{"formula": "GaSb", "sg": "I-4m2", "case": "-1.5% uniaxial strain along [110]", "xc": "LAK", "calculated band gap [eV]": 0.0, "experimental value": "unstrained GaSb (sphalerite, F-43m): band gap 0.7 eV"}